Calculated properties

| Crystal | Space group | Functional | Remark | Result |
|---|---|---|---|---|
| rhombohedral Pb4MgS5 | #166 | MACE-MPA-0 (machine-learned potential) | without LO-TO splitting | highest Γ-point phonon frequency 277 cm^-1 |
| triclinic ordered Pd4AuAl0.5In0.5 | #2 | optB88-vdW | doubtful: it includes the strain energy of another functional's geometry | enthalpy of formation -0.36 eV/atom |